HSE06 predicts that zinc blende aluminum phosphide in F-43m has a computed direct gap E_g,dir of 4.205 eV. In experiments on it, the smallest direct gap is 3.62 eV.
LDA gives a freestanding sheet of MoSTe in P63mc (1 layer) a computed direct gap E_g,dir of 1.499 eV.
PBE gives the (001) surface plane of NaBiO2 in C2/c (4.8 Å film) a computed direct gap E_g,dir of 2.385 eV.
HSE06 gives the (111) surface plane of germanium (Ge) (6.7 Å film, hydrogen-capped) a computed direct gap E_g,dir of 1.262 eV.